Calculations on NbWS2Se2 (P3m1, trigonal) with rSCAN (remark: doubtful) yield a density of states within about 0.4 eV of the Fermi energy of 0.371 states/eV per atom.
With PET-OMat-S (machine-learned potential), we obtain for Hf3VO8 (C2/m, monoclinic) a G_VRH of 101.7 GPa, a Young's modulus (Voigt–Reuss–Hill average) of 262.3 GPa, a highest phonon frequency at q = 0 for the cell used in the calculation of 774.2 1/cm, a Voigt-Reuss-Hill Poisson ratio ν_VRH of 0.289, a polycrystalline longitudinal sound velocity of 6.487 km s⁻¹ and a transverse elastic wave velocity in the polycrystal of 3.531 km s⁻¹.
With DFT-LDA, we obtain for a vanadium substitutional on sulfur in thenardite (Na2SO4) (25% V) a theoretical max. energy gap near EF of 3.995 eV and a theoretical energy gap between occupied and unoccupied states of 0.000 eV.
Calculations on the (11-20) facet of ZrSiC2 (P3m1, trigonal) (6.6 Å film) with PBE0@PBE yield an ionization energy of 4.58 eV.
Calculations on In2Al2AsSb3 (Amm2) with MACE-MPA-0 (machine-learned potential) yield a G_VRH of 21.12 GPa, a Young's modulus (Voigt–Reuss–Hill average) of 55.17 GPa, a highest phonon frequency at q = 0 for the cell used in the calculation of 300.1 1/cm, a Voigt-Reuss-Hill Poisson ratio ν_VRH of 0.306, a HV (empirical estimate) of 3.189 GPa and a polycrystalline longitudinal sound velocity of 3.958 km s⁻¹.
With PBE+D3(BJ), we obtain for a sheet of Ga2TeSe (Cm) (2 layers) (remark: doubtful) an E_vac − E_CBM of 3.89 eV.
With GGA-PBE, we obtain for HfGeSi4N8 (Pm, monoclinic) (remark: doubtful) a hole effective mass (harmonic mean over directions) of 1.457 m_e.
With GGA-PBEsol, we obtain for a thin film exposing the (110) face of NaI (about 11 Å thick, with Ag for the outermost Na) an E_vac − E_CBM of 4.53 eV.